First-principles data

DFT (r2SCAN) predicts that Ag₂Nb₂P₆O₂₁ in P6₃/m, hexagonal has a pressure coefficient of the band gap dE_g/dP of 2.7 meV/GPa, a calculated volumetric deformation potential of the energy gap of -0.07 eV, a calculated V(∂Eg^dir/∂V) of -0.06 eV and a bulk modulus B of 27.7 GPa.
r2SCAN+U predicts that Ni₂O₇S in Pmn2₁, orthorhombic has a pressure coefficient of the band gap dE_g/dP of 30.9 meV/GPa, a calculated volumetric deformation potential of the energy gap of -2.89 eV, a calculated V(∂Eg^dir/∂V) of -3.48 eV, a d(log moment)/d(log volume) of 0.07 and a bulk modulus B of 93.7 GPa.
DFT (r2SCAN) predicts that HgZnS2 in I-42d has a pressure coefficient of the band gap dE_g/dP of 34.6 meV/GPa, a calculated volumetric deformation potential of the energy gap of -2.36 eV, a calculated V(∂Eg^dir/∂V) of -2.36 eV and a bulk modulus B of 68.2 GPa.
DFT (r2SCAN) gives La2InAlO6 in P21/c a pressure coefficient of the band gap dE_g/dP of 54.4 meV/GPa, a calculated volumetric deformation potential of the energy gap of -9.36 eV, a calculated V(∂Eg^dir/∂V) of -10.1 eV and a bulk modulus B of 172 GPa.
DFT (r2SCAN) predicts that InV3O9 in C2/c has a pressure coefficient of the band gap dE_g/dP of -2.9 meV/GPa, a calculated volumetric deformation potential of the energy gap of 0.09 eV, a calculated V(∂Eg^dir/∂V) of -0.59 eV and a bulk modulus B of 31.3 GPa.
r2SCAN+rVV10 predicts that KMnP in P4/nmm has a pressure coefficient of the band gap dE_g/dP of -48.7 meV/GPa, a calculated volumetric deformation potential of the energy gap of 1.64 eV, a d(log moment)/d(log volume) of 0.24 and a bulk modulus B of 33.8 GPa.
r2SCAN+rVV10 gives Rb₁₀Se₄S in I4/m, tetragonal a pressure coefficient of the band gap dE_g/dP of 105 meV/GPa, a calculated volumetric deformation potential of the energy gap of -1.77 eV, a calculated V(∂Eg^dir/∂V) of -1.89 eV and a bulk modulus B of 16.8 GPa.
r2SCAN+U gives NiCrO₅P in C2/c, monoclinic a pressure coefficient of the band gap dE_g/dP of 10.3 meV/GPa, a calculated volumetric deformation potential of the energy gap of -1.80 eV, a calculated V(∂Eg^dir/∂V) of -1.80 eV, a d(log moment)/d(log volume) of 0.19 and a bulk modulus B of 174 GPa.
r2SCAN+U gives Nb₂CrO₆ in C2/c, monoclinic a pressure coefficient of the band gap dE_g/dP of 4.4 meV/GPa, a calculated volumetric deformation potential of the energy gap of -0.48 eV, a calculated V(∂Eg^dir/∂V) of -0.42 eV, a d(log moment)/d(log volume) of 0.08 and a bulk modulus B of 108 GPa.
r2SCAN+rVV10 predicts that C₆H₆BrN₅ in P2₁, monoclinic has a pressure coefficient of the band gap dE_g/dP of 30.6 meV/GPa, a calculated volumetric deformation potential of the energy gap of -0.48 eV, a calculated V(∂Eg^dir/∂V) of -0.44 eV and a bulk modulus B of 15.5 GPa.
DFT (r2SCAN) predicts that GaRh₂Nb₂Sb in I4̄2d, tetragonal has a pressure coefficient of the band gap dE_g/dP of -2.2 meV/GPa, a calculated volumetric deformation potential of the energy gap of 0.39 eV, a calculated V(∂Eg^dir/∂V) of 0.39 eV and a bulk modulus B of 175 GPa.
DFT (r2SCAN) gives caesium hexafluorobromate in R3̄, rhombohedral a pressure coefficient of the band gap dE_g/dP of -21.9 meV/GPa, a calculated volumetric deformation potential of the energy gap of 0.30 eV, a calculated V(∂Eg^dir/∂V) of 0.30 eV and a bulk modulus B of 13.8 GPa.